| Compound | Symmetry | Functional | Remark | Result |
|---|---|---|---|---|
| Ti2CoFe | Fm-3m | PBEsol | - | density of states within about 0.4 eV of the Fermi level 0.752 states/eV per atom; spin polarisation near the Fermi level 30.51 %; shear modulus (Hill average) 77.48 GPa; Young's modulus (Hill average) 205.1 GPa; largest spin moment on one atom 0.709 μB; energy of mixing from FeTi and CoTi in the Pm-3m structure 4.313 meV/atom |
| ZrWS4 | P-6m2 | r²SCAN+rVV10 | doubtful | density of states within about 0.4 eV of the Fermi level 0.156 states/eV per atom |